First-principles data

IrF6* dissociation to IrF5* + F* on Al/Ir(211) with 3.7 Al atoms/nm² (surface cell area 1.09 nm²) was studied in harmonic transition-state theory on RPBE//rev-vdW-DF2 (remark: the surface itself rearranges; it may split as it lands; may be too fast, as any rise to the separated fragments isn't counted), where its log10 kf(200 °C) in s⁻¹ equals 12.6, its log10 kf(300 °C) in s⁻¹ equals 12.6 and its log10 kf(400 °C) in s⁻¹ equals 12.6.

CH3OH* → CH3O* + H* on Rh(111) with 2.5 nm⁻² of preadsorbed N,N'-dimethylacetamidinate (1.57 nm² cell, Me-amd: N,N'-dimethylacetamidinate) was studied in harmonic transition-state theory on RPBE//rev-vdW-DF2, where its log10 kf(200 °C) in s⁻¹ equals 0.7, its log10 kf(300 °C) in s⁻¹ equals 2.6, its log10 kf(400 °C) in s⁻¹ equals 3.9 and its log10(k_rev/s⁻¹) at 300 °C, per site at unit coverages equals 6.7.

Within harmonic transition-state theory on r2SCAN+rVV10//rev-vdW-DF2, H2_ad → 2 H_ad on Ru(0001) with a preadsorbed Cl layer of 6.9 atoms nm⁻² (surface cell area 1.02 nm²) (remark: the same calculation in rev-vdW-DF2 missed its lab check on clean surfaces' barriers) is found to have a log10 kf(200 °C) in s⁻¹ of 11.2, a log10 kf(300 °C) in s⁻¹ of 10.9, a log10 kf(400 °C) in s⁻¹ of 10.7 and a log10(k_rev/s⁻¹) at 300 °C, per site at unit coverages of 8.3.